Computed values

Compound; Case; Method; Remark; Result
2×2 adatom structure of clean Si(111); "reaction SiH2Cl2(g) → SiHCl2* + H* (dissociative adsorption; SiHCl2 goes to the Si adatom and H to the Si rest atom) at an adatom and the nearest rest atom (bare Si and bare Si), slab model with a 1.54 nm² lateral cell"; transition-state theory on rev-vdW-DF2//r2SCAN+rVV10; r2SCAN+rVV10 missed its lab check on barriers; "log10 of the rate constant of crossing the barrier in s⁻¹ (from the adsorbed state, 800 °C) 9.7; log10 of the rate constant of crossing the barrier in s⁻¹ (from the adsorbed state, 1000 °C) 10.1"
H-covered Si0.5Ge0.5(001)-2×1, strained to the lattice of Si (−2.0%); reaction H* + H* → H2(g) (recombinative desorption) at neighbouring atoms of two dimers in one row (Si-H and Si-H), 2.36 nm² cell; transition-state theory on RPBE//r2SCAN+rVV10; "r2SCAN+rVV10 missed its lab check on barriers; one random arrangement of the alloy"; "log10 of the rate constant of crossing the barrier in s⁻¹ (400 °C) -1.7; log10 of the rate constant of crossing the barrier in s⁻¹ (600 °C) 2.0; log10 of the rate constant of crossing the barrier in s⁻¹ (800 °C) 4.4; log10 of the rate constant of crossing the barrier in s⁻¹ (1000 °C) 6.0"
amorphous SiO2 with a surface OH concentration of 4.1 per nm²; "reaction O-SiH(NMe2)2* + H2O → O-SiH(NMe2)(OH)* + HNMe2 (co-reactant's ligand exchange; following O-H* + SiH(NMe2)3 → O-SiH(NMe2)2* + HNMe2; the grafted Si is bonded to one O of the surface), slab model with a 1.45 nm² lateral cell"; transition-state theory on r2SCAN+rVV10; "this method missed its lab check on barriers; a higher saddle may lie on the way; one patch of a glass that a learned potential made"; "log10 of the rate constant of crossing the barrier in s⁻¹ (from the adsorbed state, 300 °C) 10.0; log10 of the rate constant of crossing the barrier in s⁻¹ (from the adsorbed state, 400 °C) 10.5"
hydroxylated monoclinic HfO2(001), with 7.6 bridging OH per nm²; reaction O-H* + AlMe3 → O-AlMe2* + CH4 (first ligand exchange), simulation box cross-sectional area: 1.06 nm2; transition-state theory on rev-vdW-DF2//r2SCAN+rVV10; r2SCAN+rVV10 missed its lab check on barriers; "log10 of the rate constant of crossing the barrier in s⁻¹ (from the adsorbed state, 100 °C) 9.4; log10 of the rate constant of crossing the barrier in s⁻¹ (from the adsorbed state, 200 °C) 10.3; log10 of the rate constant of crossing the barrier in s⁻¹ (from the adsorbed state, 300 °C) 10.9; log10 of the rate constant of crossing the barrier in s⁻¹ (from the adsorbed state, 400 °C) 11.3"